| Crystal | Symmetry | Case | Method | Remark | Result |
|---|---|---|---|---|---|
| silicon carbide | P63mc | wurtzite-type, stretched along [0001] with transverse and shear stresses relaxed to zero | r2SCAN meta-GGA | - | deformation energy ΔE at 15% strain in tension 301.6 meV per atom; deformation energy ΔE at 16.2% strain in tension 339.9 meV per atom; deformation energy ΔE at 17.5% strain in tension 377.1 meV per atom |
| amorphous In-Ga oxide (In:Ga = 2:1) | - | O atom (bonded to 4 In; 3.26 Å from the defect) at an O vacancy holding two H (charge 0; as two H on metals; the missing O was bonded to 4 In; nearest metals In at 2.2 Å, In at 2.2 Å, In at 2.3 Å, In at 2.4 Å and Ga at 3.7 Å) | r2SCAN meta-GGA | not checked against measurements; a learned potential made the glass; with the core hole its sign may differ | initial-state O 1s core-level binding energy shift relative to the O average in the defect-free film 0.00 eV; initial-state O 1s core-level binding energy shift relative to the same atom in the defect-free structure -0.05 eV |
| amorphous InGaZnO4 surface carrying 6.9 × 10¹⁴ OH/cm² | - | band of the bend of OH bonded to Ga and In (the higher in wavenumber of 2 such; one mode per cell) at the reacting site before the step O-SiH2(NHtBu)* + H2O → O-SiH2(OH)* + tBuNH2 (earlier: SiH2(NHtBu)2 binds at O-H and loses NHtBu as tBuNH2), 1.2 nm² supercell | r2SCAN+rVV10 | not checked against measurements; one small patch, and a learned potential made the glass | integrated IR absorption intensity per cell, polarised along the surface normal 4.9 km/mol |
| B migration at Cu(100) (toward the bulk) | - | 1.7 B/nm², most stable surface site → most stable subsurface site within the top 2.15 Å | RPBE + harmonic transition-state theory on rescaled rev-vdW-DF2 geometries and vibrations | not checked against measurements | decadic logarithm of the 200 °C rate coefficient in s⁻¹ 7.7; decadic logarithm of the 300 °C rate coefficient in s⁻¹ 8.6; decadic logarithm of the 400 °C rate coefficient in s⁻¹ 9.3 |
| cadmium telluride | - | V_{Cd}-V_{Te} pair, defect charge of 0 | r2SCAN meta-GGA | - | Te Bader charge averaged over 3 atoms located 3.3 Å from the center of the defect -0.53 e; Cd Bader charge averaged over 3 atoms located 4.2 Å from the center of the defect 0.57 e; Cd Bader charge averaged over 6 atoms located 4.8 Å from the center of the defect 0.58 e; Cd Bader charge averaged over 3 atoms located 5.7 Å from the center of the defect 0.59 e; Te Bader charge (one atom, 5.9 Å from the defect center) -0.59 e |
| reaction NiCp(NO)* → Ni(Cp)* + NO* on Al/Ni-terminated NiAl(110) precovered with 12.8 Al per nm² | - | 0.94 nm² surface supercell | harmonic transition-state theory on optB88-vdW//rev-vdW-DF2 | the same calculation in rev-vdW-DF2 missed its lab check on clean surfaces' barriers; the surface itself rearranges; may be too fast, as any rise to the separated fragments isn't counted | 200 °C forward rate constant, log10(k/s⁻¹) 4.5; 300 °C forward rate constant, log10(k/s⁻¹) 5.9; 400 °C forward rate constant, log10(k/s⁻¹) 6.8; log10 of the reactive sticking probability at 300 °C 0.0 |
| gaseous SiPh(OMe)3 | - | name: trimethoxy(phenyl)silane | G0W0@ωB97X-D3(BJ)//ωB97X-D3(BJ) | - | EB of occupied level 1 (numbered from the HOMO, degenerate levels grouped) 9.2 eV; EB of occupied level 2 (numbered from the HOMO, degenerate levels grouped) 10.5 eV; EB of occupied level 3 (numbered from the HOMO, degenerate levels grouped) 10.9 eV; EB of occupied level 4 (numbered from the HOMO, degenerate levels grouped) 11.4 eV; EB of occupied level 5 (numbered from the HOMO, degenerate levels grouped) 11.7 eV; EB of occupied level 6 (numbered from the HOMO, degenerate levels grouped) 12.1 eV |
| bare TiN(100) | - | C atom (in C4H12NSi; bonded to 2 H, N and C; one of 2 alike) of the adsorbed product of the step SiH2(NEt2)2 → SiH2(NEt2)* + NEt2*, coverage 0.86 per nm² | RPBE ΔSCF on r2SCAN+rVV10 geometries | its lab check passed, but had no case like this; the program warned about the relaxation's electronic state; the product may have lower forms; the hole is probably overscreened in this small cell | C 1s core-level binding energy relative to EF (calibrated against one experimental peak) 287.01 eV |
| fluorinated monoclinic HfO2(-111) surface (18.3 F/nm²) | - | C atom (bonded to 3 H and Si; one of 3 alike) of intact adsorbed SiMe3(OMe), surface coverage 0.76 nm⁻² | r2SCAN ΔSCF on r2SCAN+rVV10 geometries | not checked against measurements; the surface is metastable, as it has a lower form; a bond of the surface opens | C 1s core-level shift referenced to C with 3 H neighbours and one Si neighbour in SiMe3(OMe) vapour 1.04 eV; initial-state part of the C 1s shift (relative to C bonded to 3 H and Si in gaseous SiMe3(OMe)) 1.92 eV; final-state (screening) part of the C 1s shift (relative to C bonded to 3 H and Si in gaseous SiMe3(OMe)) -0.88 eV |
| tantalum disilicide | P6222 | Ga solute, chemical potentials bounded by the elemental phases or spontaneous vacancy formation, competing compounds not considered | RPBE on r2SCAN geometries | the same calculation in r2SCAN missed its lab check | equilibrium activation energy Q for diffusion via Si vacancies in the Ta-rich limit, measured from its lowest-energy site 1.87 eV; activation energy for Si-vacancy-mediated diffusion at equilibrium under Si-rich conditions, referenced to the most stable site 2.53 eV |
| sinoite (disilicon dinitride oxide) | - | N_{O}-O_{N} pair, ground-state configuration in each charge state | HSE06 hybrid DFT | not checked against measurements | lowest principal elastic dipole moment at charge 0 (positive sign: defect expands the lattice) -3.1 eV; median of the three elastic dipole tensor eigenvalues for the defect with charge 0 (positive when the crystal tends to expand) -2.4 eV; highest principal component of the elastic dipole tensor, P_max (charge state 0, positive for expansion of the host) 5.9 eV |
| W substituting for Ru at the coincidence interface of RuAl(110) with Ti-terminated TiN(111) | - | one impurity atom per 1.64 nm², near-coincidence match of 13:21 surface cells, in-plane rotation 11.3°, misfit accommodated by straining TiN 1.7% and -1.2% | r2SCAN meta-GGA | this method missed its lab check; an idealized interface, with no sites tried inside the TiN; the conductor would break within itself first | free-surface minus interface segregation energy per solute atom (Rice-Wang, negative = embrittling), with the solute on the RuAl fracture surface -1.06 eV; ΔW_sep (solute on the RuAl fracture surface) -0.10 J m⁻² |
| gallium nitride | - | Fe_{Ga}-N_{i} pair, total magnetization (μB): 3 for q = +1, 4 for q = 0, metastable minimum for q = +1 | DD-r2SCAN + one-dimensional multiphonon theory with HSE06 coupling | may be a broken-symmetry spin state; such values missed their lab check badly, and real capture can be far faster | direct multiphonon hole capture cross-section at 300 K, charge state 0 7.6e-21 cm² |
| Pd2Si | P-62m | Hf on Si's site, the lowest of the inequivalent sites | PBEsol on r2SCAN geometries | not checked against measurements | heat of solution of hafnium (references: bulk Hf and bulk Si) 0.60 eV |
| titanium carbide | Fm-3m | Re_{i} defect | PBEsol on r2SCAN geometries | not checked against measurements; it pushes an atom of Ti off its site | Re defect formation energy (reference: elemental bulk Re) 9.09 eV |
| the gas-phase dissociative ionization e⁻ + MgCl(OSiMe3) → MgCl + OSiMe3⁺ (rearranged) + 2 e⁻ | - | - | CCSD(T)//ωB97X-D3(BJ) | not checked against measurements | thermodynamic threshold energy at 0 K 11.12 eV |
| adsorbed niobium cluster of 3 atoms on single-layer WS2 | - | no reaction with the surface | r2SCAN+rVV10 | this method missed its lab check | relative energy of the upright or heaped isomer with respect to the flat-lying isomer 1.45 eV |
| a-InGaZnO (In:Ga:Zn = 1:2:1) | - | Ga atom (bonded to 4 O; 3.01 Å from the defect) at an O vacancy holding one H (charge +1; as H on metal; the missing O was bonded to 2 Ga and 1 Zn; nearest metals Ga at 1.7 Å, Zn at 2.2 Å, Ga at 2.9 Å, Ga at 3.0 Å and Zn at 3.3 Å) | LAK on r2SCAN geometries | such values missed their lab check; a learned potential made the glass; includes a lasting rearrangement of the glass | nuclear quadrupole coupling constant C_Q of ⁷¹Ga -20.3 MHz |
| a-In-Zn-O (cation ratio In:Zn = 1:3) | - | In atom (bonded to 4 O and 1 H; to 5 O without the defect; 2.09 Å from the defect) at an O vacancy holding one H (charge +1; as H on metal; the missing O was bonded to 3 In and 1 Zn; nearest metals In at 2.0 Å, In at 2.3 Å, Zn at 2.6 Å, In at 2.7 Å and In at 3.6 Å) | HSE06 on r2SCAN geometries | such values missed their lab check, which had only other elements; a learned potential made the glass | ¹¹⁵In quadrupolar coupling constant C_Q 396 MHz |
| F⁻-mediated scission of the Si-Si σ bond in SiH3-SiH3 in water (cluster model of silicon) | - | no extra explicit H2O, [etchant] = 1 M, associative mechanism | r2SCAN-D4/SMD//B3LYP-D4 | this method missed its lab check; no saddle was found, so a constrained structure stands in for it; in ωB97M-V/SMD it lies below a neighboring minimum, so is no barrier from that side; with so few waters the separated reactants lie too high, so the etchant seems too reactive | ΔG‡ of TS2 (Si–Si scission, 25 °C) measured from the separated reactants 9.8 kJ/mol |
| Si(100)-(2×1), with one H on each dimer atom | - | one impact of a neutral 25 eV Xe atom, incident along the normal, on a line that passes 1.92 Å from Si 1.2 Å below the top and 0.14 Å from Si 2.5 Å below the top, slab at 0 K | PBEsol on r2SCAN geometries | not checked against measurements; not converged with the k-mesh; one trajectory, not a mean | irreversible energy change: relaxed slab with the Xe and all ejecta at rest, over the untouched slab and the free projectile 10.65 eV |
| a Ga dangling bond (backed by three N) near the interface of SiO2 on the polar faces of GaN | - | 0.7 Å into the GaN from interface 1, the Ga face, (0001), of GaN against SiO2, total charge 0, reaction: Ga• + HCl → Ga-Cl + H | r2SCAN+rVV10 | one path at one site in one model; the released atom ends up bonded, not free; an end point may not be fully relaxed; more than one step, with one saddle converged; not checked against measurements | energy of the transition state with respect to the neutral dangling bond plus free HCl 0.91 eV |
| amorphous Al2O3/amorphous InGa3Zn2O8 heterostructure | - | O atom (bonded to 2 Al at 1.73 to 1.75 Å with an angle of 98°; 1.6 Å from the defect's centre; 2.7 Å into the amorphous Al2O3 from the interface) at an O vacancy (charge +2; 1.2 Å into the amorphous Al2O3 from the interface) in a stack | r2SCAN ΔSCF on HSE06 geometries | atoms' shifts narrowly missed their lab check; one small model of the interface; includes a wider rearrangement of the stack; atoms move off their sites | defect-induced shift in the O 1s binding energy of the same atom 0.69 eV |
| bilayer of BiTeCl (Cl-Bi-Te from the bottom) on BiTeCl (Te-Bi-Cl from the bottom) with its upper layer shifted 7/12 of the cell's long diagonal from AbC CaB stacking | - | lateral sites named A, B, C from below, anions in upper case, cations in lower case, AbC AbC at 1/3 | r2SCAN+rVV10 | not checked against measurements | ΔE_stack vs. AbC AbC 1.99 meV per unit cell; interlayer separation measured between the facing planes of atoms 2.783 Å |
| a-Ga-Zn-O (cation ratio Ga:Zn = 1:2) | - | Zn atom (neighbours O at 1.92, 1.95, 2.04 and 2.23 Å; nearest metal Zn at 2.87 Å; 5.14 Å from the defect) at an O vacancy holding one H (charge 0; as H on metal; the missing O was bonded to 1 Ga and 3 Zn; nearest metals Ga at 1.7 Å, Zn at 2.0 Å, Zn at 2.8 Å, Zn at 3.1 Å and Ga at 3.5 Å) | HSE06 on r2SCAN geometries | not checked against measurements; a learned potential made the glass; the structure isn't a minimum in HSE06; it may ionize in a larger cell; the isotropic part lacks core polarization; this form is never the stable one in HSE06 | ⁶⁷Zn isotropic hf coupling 41.9 MHz; principal ⁶⁷Zn HFCC (smallest in magnitude) 39.6 MHz; zinc-67 principal hyperfine parameter A of intermediate magnitude 40.3 MHz; ⁶⁷Zn hyperfine tensor eigenvalue of greatest magnitude 45.7 MHz |
| Si(001)–SiO2 interface | - | O atom (bonded to 1 Si at 1.60 Å and 1 Al at 1.67 Å with an angle of 140°; bonded to the added Al; 3.7 Å into the amorphous SiO2 from the interface) at a Si dangling bond (backed by three O) with Al in place of the Si (charge 0; 3.2 Å into the amorphous SiO2 from the interface) in a stack | PBEsol ΔSCF on HSE06 geometries | atoms' shifts narrowly missed their lab check; one small model of the interface | ΔBE(O 1s) vs. the interior mean of defect-free amorphous SiO2 -0.49 eV; initial-state contribution to the O 1s core-level shift relative to the mean line position inside defect-free amorphous SiO2 -0.32 eV; screening contribution to the O 1s binding-energy shift with respect to the average inside the a-SiO2 without the defect -0.17 eV |
| magnesium oxide | - | N_{O}-V_{O} pair, charge +2, spin 1/2, about C2 symmetry, nucleus: N with 6 Mg at 2.07 to 2.22 Å, part of the defect and with the most spin | DD-PBE0 on HSE06 geometries | - | ¹⁴N isotropic hyperfine coupling constant 13.1 MHz; ¹⁴N anisotropic hyperfine constant b (A∥ = a + 2b) 36.4 MHz; CQ(¹⁴N) 6.58 MHz; atomic spin population (Voronoi partitioning) 0.815 electrons |
| gaseous TeH(CF3) | - | name: hydrido(trifluoromethyl)tellurium | G0W0@ωB97X-D3(BJ)//ωB97X-D3(BJ) | - | EB of occupied level 1 (numbered from the HOMO, degenerate levels grouped) 9.2 eV |
| Ga vacancy containing extra H near the interface of amorphous Al2O3 on amorphous InGaZnO4 | - | distance from interface 1 into the amorphous InGaZnO4: 2.2 Å | HSE06 hybrid DFT | one site in one model; a metastable level; the glass itself may hold the carrier; the passivant doesn't stay bonded at the defect; includes a wider rearrangement of the stack; an unsure charge correction; this method missed its lab check | (+4/+3) charge transition level above the VBM of amorphous InGaZnO4 1.97 eV |
| reaction Pt(CH3)2(Cp)* → Pt(CH3)(Cp)* + CH3* on Si-terminated PtSi(011) (axes b < a < c) | - | - | rev-vdW-DF2 | this method missed its lab check | forward activation barrier from the adsorbed reactant 0.49 eV |
| amorphous In-Ga-Zn oxide (In:Ga:Zn = 5:1:6) | - | O atom (bonded to 1 In and 3 Zn at 1.97 to 2.10 Å), defect-free, quenched sample 5 | r2SCAN meta-GGA | such values missed their lab check; a learned potential made the glass | ¹⁷O quadrupole coupling C_Q (eQV_zz/h) -2.89 MHz; η (EFG) 0.86 |
| antipolar Pbca polymorph of Hf0.5Zr0.5O2 co-substituted with aluminum (3.12% of metal sites) and scandium (3.12% of metal sites) and compensated by oxygen vacancies (1.56% of oxygen sites) | - | fully relaxed Hf15Zr15AlScO63 supercell, one special quasi-random structure | DFT-LDA | not checked against measurements | energy relative to the polar o-phase (Pca2_1) -14.7 meV per formula unit |